When a V_{Te}[0] center in ZrTe₂ (zirconium ditelluride) [#164] (supercell of 27 atoms) is calculated with DFT (PBEsol), the density of states N(E) averaged over approximately E_F ± 0.4 eV is 0.423 states/eV per atom. We ran DFT (PBEsol) on S substituting for Sb (next to 4 Ga) in In2Ga2PSb3 [R3m] (16.7% S) and found that its density of states N(E) averaged over approximately E_F ± 0.4 eV is 0.133 states/eV per atom. We ran DFT (PBE) on Ru₃Ga₄ [#2] and found that its density of states N(E) averaged over approximately E_F ± 0.4 eV is 0.713 states/eV per atom. When a Bi_{Ti} center in a sheet of TiSe₂ (titanium diselenide) (8.33% Bi substitution) is calculated with optB88-vdW, the density of states N(E) averaged over approximately E_F ± 0.4 eV is 0.245 states/eV per atom. We ran DFT-LDA on Al4As3N [Pm-3m] (remark: doubtful) and found that its density of states N(E) averaged over approximately E_F ± 0.4 eV is 0.294 states/eV per atom. We ran r2SCAN+rVV10 on PbSiGe₂ [#115] and found that its density of states N(E) averaged over approximately E_F ± 0.4 eV is 0.105 states/eV per atom. We ran DFT (PBE) on a Zr_{Hf}[0] center in HfZrC₂ [#166] (supercell of 28 atoms) and found that its density of states N(E) averaged over approximately E_F ± 0.4 eV is 0.153 states/eV per atom. When a Ge_{Ga} center in InGaSe₃ [#161] (12.5% Ge substitution) is calculated with r2SCAN meta-GGA, the density of states N(E) averaged over approximately E_F ± 0.4 eV is 0.071 states/eV per atom. When an Oᵢ[0] center in α-zirconium monosilicide (supercell of 32 atoms) is calculated with DFT (PBE), the density of states N(E) averaged over approximately E_F ± 0.4 eV is 0.338 states/eV per atom. When Hf₂ZrWO₈ [#115] is calculated with r2SCAN+D3(BJ), the density of states N(E) averaged over approximately E_F ± 0.4 eV is 0.299 states/eV per atom and the E_mix (ref. Hf₃WO₈ and Zr₃WO₈, both P4̄m2) is 1.231 meV/atom. When a Cu_{Y}[0] center in YCu [#221] (supercell of 32 atoms) is calculated with DFT-LDA, the density of states N(E) averaged over approximately E_F ± 0.4 eV is 0.733 states/eV per atom. We ran DFT (PBE) on NbSi₃C₄ [#156] (remark: doubtful: the average over energy may be far from the value at the Fermi level itself, and can even change the other way) and found that its density of states N(E) averaged over approximately E_F ± 0.4 eV is 0.255 states/eV per atom. We ran DFT-LDA on an I_{Se} center (site 1 of 4) in Mo₃NbS₄Se₄ [#156] (1 in every 12 substituted) and found that its density of states N(E) averaged over approximately E_F ± 0.4 eV is 0.255 states/eV per atom. We ran DFT (PBE) on a 2D slab of Ti₃ZrSe₇Te and found that its density of states N(E) averaged over approximately E_F ± 0.4 eV is 0.294 states/eV per atom. When a V_{Si}[0] center in Si₃P₄ [#220] (supercell of 28 atoms) is calculated with DFT (PBE) (remark: doubtful: the average over energy may be far from the value at the Fermi level itself, and can even change the other way), the density of states N(E) averaged over approximately E_F ± 0.4 eV is 0.306 states/eV per atom. We ran DFT (PBEsol) on a V_{Ta}[0] center (site 1 of 2) in Ta₃TiC₄ [#65] (supercell of 32 atoms) and found that its density of states N(E) averaged over approximately E_F ± 0.4 eV is 0.245 states/eV per atom.